First-principles data

compound; symmetry; method; remark; top zone-centre optical mode [cm-1]
RhGeTe₃; R3̄; r²SCAN+rVV10; without LO-TO splitting; 286
AgBiSnTe₃; P2₁/m; r²SCAN+rVV10; "has imaginary modes; without LO-TO splitting"; 137
BaCu₂V₂O₈; I4̄2d; DFT (r2SCAN); without LO-TO splitting; 921
Th2S5; Pbcn; DFT (r2SCAN); without LO-TO splitting; 403
Y(CO3)2; I-42d; DFT (r2SCAN); "has imaginary modes; without LO-TO splitting"; 1414
SrFeAlO₄; I4̄; r²SCAN+U; without LO-TO splitting; 788
Sr₇Y₆SF₃₀; R3̄; DFT (r2SCAN); without LO-TO splitting; 464
ordered Hf₀.₇₅Zr₀.₂₅O₂; I4̄2m; DFT (r2SCAN); without LO-TO splitting; 718
AlAsSe3; C2/m; r²SCAN+rVV10; without LO-TO splitting; 397
Ag₃(AsF₆)F₂; C222; r²SCAN+rVV10; "has imaginary modes; without LO-TO splitting"; 711
Cs2MnO4; Pnma; r²SCAN+U; without LO-TO splitting; 930
Cu₂CdGeSe₂S₂; Fmm2; DFT (r2SCAN); without LO-TO splitting; 340